First-principles data

Task: estimate the MACE-MPA-0 (machine-learned potential) result for InCu3O2 (space group R-3m).
Answer: ΔHf -0.5 eV per atom

Task: estimate the DFT-PBEsol result for ordered InP0.5Sb0.5 (space group R3m).
Answer: ΔHf -0.1 eV per atom

Task: estimate the PET-OMat-S (machine-learned potential) result for Pd2Ni3 (space group C2/m).
Answer: ΔHf 0.0 eV per atom

Q: What does PET-MAD-S 1.6 (machine-learned potential) give for 2H-Si0.5Ge0.5?
A: The ΔHf is 0.0 eV per atom.

Q: What does DFT (LDA) give for In4Ga3P6As (space group Cm)?
A: The ΔHf is -0.3 eV per atom.

Q: What does DFT-PBE give for NaLiCl2 (space group R-3m) (remark: doubtful: it includes the strain energy of another functional's geometry)?
A: The ΔHf is -1.8 eV per atom.

Task: estimate the SevenNet-l3i5 (machine-learned potential) result for rhombohedral BiAlO3 (space group R3c).
Answer: ΔHf -2.1 eV per atom

Task: estimate the PET-OMat-S (machine-learned potential) result for InAlPSb (space group P3m1).
Answer: ΔHf -0.2 eV per atom

Q: What does AM05 give for FeB-type zirconium monogermanide (remark: doubtful: it includes the strain energy of another functional's geometry)?
A: The ΔHf is -0.9 eV per atom.

Q: What does DFT-PBEsol give for PrScAgZn (space group P4mm)?
A: The ΔHf is -0.2 eV per atom.

Q: What does DFT (r2SCAN) give for FeCo2Ni (space group P4/mmm) (remark: doubtful: it includes the strain energy of another functional's geometry)?
A: The ΔHf is -0.1 eV per atom.

Task: estimate the PET-OMat-S (machine-learned potential) result for a freestanding sheet of 1T-iron(II) chloride (1 layer thick) (remark: doubtful: it includes the strain energy of another functional's geometry).
Answer: ΔHf -0.9 eV per atom

Q: What does PET-OMat-S+D3(BJ) (machine-learned potential) give for Al3InGa2Se4S2 (space group Cm)?
A: The ΔHf is -0.7 eV per atom.

Task: estimate the PET-OMAD-S (machine-learned potential) result for InGaAl3B3N8 (space group Pm).
Answer: ΔHf -0.8 eV per atom

Q: What does WC give for θ-aluminum oxide (remark: doubtful: it includes the strain energy of another functional's geometry)?
A: The ΔHf is -3.1 eV per atom.
As measured, Al2O3 (corundum (α), R-3c) has a formation enthalpy of -399.09 kcal/mol (298 K).

Task: estimate the DFT (r2SCAN) result for WIrO4 (space group Cmmm) (remark: doubtful: it includes the strain energy of another functional's geometry).
Answer: ΔHf -1.5 eV per atom